Formula	Space group	Functional	Result
C28H30MnN6O8S2	P-1	r2SCAN+rVV10	m_e*[100] 2.3 mₑ
rhombohedral Li2 O6 Pu1 Sc1	R3	r2SCAN meta-GGA	electron effective mass in the ab plane 12 mₑ; conduction-band effective mass along c 12 mₑ
triclinic C10H24GaN3	P-1	r2SCAN+rVV10	effective electron mass at 20° to the a direction 1.1 mₑ; effective electron mass along a direction 4° from [010] 1.5 mₑ; electron m* at 5° relative to the a–b plane normal 3.2 mₑ
orthorhombic Cs2 Sn1 Te4	Pnma	r2SCAN+rVV10	effective mass of electrons along the crystallographic b axis 0.61 mₑ; m_e*[100] 0.65 mₑ; conduction-band effective mass along c 0.88 mₑ
triclinic tristrontium tellurate	P-1	r2SCAN meta-GGA	electron m* at 15° relative to the a–b plane normal 0.52 mₑ; electron effective mass along a direction 22° from [1−10] 0.54 mₑ; electron effective mass along a direction 26° from [110] 0.55 mₑ
rhombohedral Cr1 Na4 O8 Sc3	R-3m	r2SCAN+U	electron effective mass in the ab plane 1.7 mₑ; conduction-band effective mass along c 3.5 mₑ
trigonal Br6 K1 Na1 Tc1	P-31c	r2SCAN+rVV10	electron effective mass in the ab plane 10 mₑ; conduction-band effective mass along c 18 mₑ
triclinic C7H5ON	P-1	r2SCAN+rVV10	electron m* at 24° relative to the a–b plane normal 0.76 mₑ; electron effective mass along a direction 16° from [101] 5.2 mₑ; electron effective mass along a direction 20° from [1−10] 11 mₑ